HSE06-D3(BJ)//r2SCAN+rVV10 gives the etch step H(g) → H (on the site's own Ge), with the surface's Ge-Ge parted (the first reaction of H• near the Ge-Ge chain bond of (*Ge)(*GeH)2GeH) on Ge(110), with one H on each top Ge atom (1.36 nm² cell) (remark: its k-points omit Γ, so the gap may be too wide) a theoretical electronic band gap of the thin slab prior to the step, with surface states included of 2.47 eV, a pre-reaction highest occupied energy level of the slab with respect to vacuum of -5.13 eV, a position of the slab's lowest empty level prior to reaction, with the vacuum level set to zero of -2.66 eV and a theoretical energy gap E<sub>g</sub> of the thin slab with its surface states after reaction, before product desorption of 1.16 eV.